DFT results

PBEsol on r2SCAN geometries predicts that Rh migration by the vacancy mechanism in HfC (Fm-3m) (on Hf's site, paired with a vacancy of Hf) (remark: the same calculation in r2SCAN missed its lab check; a lower path may be missing) has a Q at fixed vacancy concentration of 2.99 eV.
r²SCAN gives vacancy-mediated migration of Os in cubic tantalum(IV) carbide (TaC) (Fm-3m, cubic) (Ta-site substitutional–vacancy pair, vacancy also on the Ta site) (remark: this method missed its lab check) a Q at fixed vacancy concentration of 4.37 eV.